Calculated properties

According to LDA, demicheleite-(Cl) (BiSCl) has a hole effective mass (harmonic mean over directions) of 0.778 m0.

According to HSE06@PBE, Ge₅SiN₈ (No. 166) (+0.75% biaxial strain in the (11-20) plane) has a calculated smallest direct gap of 3.134 eV.

At the PBEsol level, GaInCu₂O₄ (No. 164) shows a volume per atom of 12.3 A^3/atom.

According to LDA, In₂PSb (No. 156) (at 4 GPa) has a ΔV/V_0 of -6.054 %.